Simulation summary

Within HSE06, Ta<sub>2</sub>V<sub>3</sub>Cr (No. 166) is found to have a lowest ω<sub>opt</sub>(Γ) (< 0 if imaginary) of 170.6 cm^-1.
BaAg<sub>2</sub>SiS<sub>3</sub>Se (No. 1) was studied in HSE06 (remark: doubtful), where its lowest ω<sub>opt</sub>(Γ) (< 0 if imaginary) equals 21.71 cm^-1.
Within r2SCAN, Al<sub>3</sub>InS<sub>4</sub>Se<sub>2</sub> (No. 8) is found to have an average volume per atom of 26 Å3/atom.
Within PET-OMat-S (machine-learned potential), Al<sub>4</sub>PAs<sub>2</sub>Sb (No. 111) is found to have an E<sub>form</sub> of -0.4 eV per atom.
Ta<sub>3</sub>Ru (No. 225) was studied in PET-OMAD-S (machine-learned potential), where its bulk modulus B equals 222 GPa.
Within r2SCAN, CsRb<sub>2</sub>InCl<sub>6</sub> (No. 146) (remark: doubtful) is found to have a harmonic mean of the directional hole effective masses of 7.082 m₀.
CaMg<sub>2</sub>As<sub>2</sub>O<sub>8</sub> (No. 147) was studied in PBEsol, where its E<sub>form</sub> equals -2.1 eV per atom.
Within DD-r2SCANH, V<sub>2</sub>O<sub>5</sub> (vanadium pentoxide) (No. 59) (fixed Ta<sub>2</sub>O<sub>5</sub> cell) is found to have a calculated bandgap of 2.3 eV. In experiments on unstrained V2O5 (Pmmn), the band gap is 2.24 eV (single crystal, semiconducting state).
Within r2SCAN, NaCaLaF<sub>6</sub> (No. 143) ((0001) biaxial strain, ε = -1%) is found to have a lattice strain perpendicular to the (0001) planes of 0.821 %.
Co<sub>2</sub>FeAl (No. 123) was studied in TM, where its calculated bandgap equals 0.0 eV.
AgAuZnSiTe<sub>4</sub> (No. 82) was studied in PBEsol, where its bulk modulus B equals 53 GPa.
Ga<sub>2</sub>Al<sub>2</sub>NSb<sub>3</sub> (No. 160) was studied in PBEsol, where its E<sub>form</sub> equals 0.1 eV per atom.